First-principles data

Formula & Symmetry & Case & Method & Remark & Work function φ [eV] \\
\hline
TaNb₃C₂N₂ & No. 187 & (112̄0) facet, 4.5-Å-thick slab & optB88-vdW & - & 4.22 \\
CoNiInSb & No. 4 & (100) facet, 14.6-Å-thick slab & WC & - & 4.25 \\
TaRu₃ & - & thin (0001)-oriented layer, thickness t ≈ 9 Å & v2-sregTM & - & 4.67 \\
Ca₂LaCu & No. 99 & (110) facet, 10.2-Å-thick slab & r²SCAN & - & 2.85 \\
MgZrRhZn & No. 216 & (110) facet, 4.5-Å-thick slab & GGA-PBEsol & - & 3.75 \\
NbRh & No. 10 & (001) facet, 18.0-Å-thick slab & HSE & - & 4.37 \\
HfNbPd & - & thin (100)-oriented layer, roughly 8 angstroms thick, using the ordered phase's crystallographic axes, outermost palladium atoms replaced by platinum & r²SCAN & - & 3.71 \\
Ta₈Co & No. 139 & (110) facet, 13.5-Å-thick slab & r²SCAN & - & 4.86 \\
Ti2BN & Cmcm & (001) surface, 7.5 Å film & HISS & - & 3.38 \\
V₅Si & No. 65 & (100) facet, 6.1-Å-thick slab & HSE & - & 5.02 \\
CaPd4In2 & - & (100) film, about 8 Å thick (on the ordered crystal's own axes), with Tl for the outermost In & r²SCAN & - & 4.09 \\
ordered Ta₀.₅Nb₀.₅Co & No. 11 & (010) facet, 5.9-Å-thick slab & r²SCAN & - & 4.42 \\
Rh₄PdAl₅ & No. 123 & (110) facet, 8.3-Å-thick slab & SG4 & - & 4.77 \\
CaMgAuAl & No. 12 & (001) facet, 15.1-Å-thick slab & r²SCAN & - & 3.31 \\
RuIr₃ & No. 123 & (110) facet, 5.7-Å-thick slab & r²SCAN+SOC & - & 5.29 \\
Ba₄PdAu & No. 15 & (001) facet, 6.4-Å-thick slab & HISS & - & 2.31 \\
Ag₂AsSe₃ & No. 44 & (010) facet, 12.0-Å-thick slab & GGA-PBEsol & - & 5.23 \\
Ag₂GaAl₆ & No. 12 & (100) facet, 16.9-Å-thick slab & WC & - & 4.06 \\
LaScPd₂Ga₂ & No. 164 & (101̄0) facet, 7.7-Å-thick slab & r²SCAN+SOC & - & 3.70 \\
Ni₂Ga₂Al & - & thin (112̄0)-oriented layer, ca. 8 Å thick, in the ordered crystal's own setting & HISS & - & 4.86 \\
SrAg₂SbAs & No. 129 & (100) facet, 6.9-Å-thick slab & HISS & - & 4.50 \\
Sr₂Cu₆As₅ & No. 139 & (101) facet, 12.4-Å-thick slab & r²SCAN+rVV10+SOC & doubtful: the cells may differ in a second way, such as a distortion that only some of them made, so their differences needn't come from the stated change & 4.26 \\
Zr₃CoNi₂Al₃ & No. 189 & (101̄0) facet, 17.6-Å-thick slab & MS-B86bl & - & 3.57 \\
HfRhCuAl & F-43m & (110) surface, 6.6 Å film & GGA-PBEsol & - & 4.10 \\
V₈Sn & No. 139 & (101) facet, 8.6-Å-thick slab & r²SCAN+SOC & - & 3.65 \\
NbMoS₃Se & No. 8 & 2D form, 2 monolayers & r²SCAN+D3(BJ) & - & 5.94 \\
Pt₂AgGa₂ & No. 127 & (100) facet, 3.7-Å-thick slab & optB88-vdW & - & 5.04 \\
Zr₃RhNi₂Ga₃ & No. 189 & (101̄0) facet, 6.0-Å-thick slab & HSE & - & 3.95 \\
OsAl2 & I4/mmm & (110) surface, 8.9 Å film & LAK & - & 4.52 \\
Ta₃W₂Mo₂ & No. 2 & (100) facet, 8.1-Å-thick slab & HSE & - & 3.97 \\
La₂AsSe & No. 141 & (001) facet, 9.1-Å-thick slab & r²SCAN+SOC & - & 2.70 \\
ZrInSeS & No. 160 & (112̄0) facet, 3.6-Å-thick slab & DFT-LDA & - & 4.36 \\